When benzotriazole adsorbed on bare Cu(111) (molecular adsorption, coverage 1.14 nm⁻²) is calculated with rev-vdW-DF2, the shortest bond from adsorbate N to surface Cu is 2.08 Å.